According to LAK with a full core hole on r2SCAN geometries, an O atom (neighbours Ga at 1.86 Å (which has 5 O), Ga at 1.93 Å (5 O), In at 2.44 Å (6 O); 2.87 Å from the defect) at an O vacancy (charge +2; the missing O was bonded to 1 In and 2 Ga; nearest metals Ga at 2.1 Å, Ga at 2.4 Å, Ga at 2.8 Å, In at 3.2 Å and Ga at 3.4 Å) in amorphous indium gallium oxide with an atomic In:Ga ratio of 1:2 (remark: such values missed their lab check; a learned potential made the glass; includes a lasting rearrangement of the glass) has an E_onset(with defect) − E_onset(without defect) for the same atom's O K-edge absorption of -0.75 eV and an E_centroid(with defect) − E_centroid(without defect) for the same atom's O K-edge absorption of -0.16 eV.